Simulation summary

PBE0-D3(BJ)/SMD//B3LYP-D4 with no outer waters run on aqueous conversion of [Sr(C2O4)(OH)(H2O)5]⁻ (distorted dodecahedral, singlet, ligand bound by 2 carboxyl O) to [Sr(C2O4)(OH)(H2O)4]⁻ (capped trigonal prismatic, singlet, ligand bound by 2 carboxyl O), balanced by liquid water; ligand, in any protonation state: oxalate (remark: not checked against measurements) finished: standard Gibbs free energy change at 25 °C = -3.7 kJ mol⁻¹
ωB97M-V/SMD//B3LYP-D4 with no outer waters run on the aqueous conversion of [Bi(C6H5O2)(H2O)6]²⁺ (distorted pentagonal bipyramidal, singlet, ligand bound by 1 phenolic O, protonated at phenolic O) to [Bi(C6H5O2)(H2O)5]²⁺ (pentagonal bipyramidal, singlet, ligand bound by 1 phenolic O and 1 phenolic OH, protonated at coordinated phenolic O), balanced by liquid water; ligand, in any protonation state: catecholate (remark: not checked against measurements) finished: standard Gibbs free energy change at 25 °C = -13.8 kJ mol⁻¹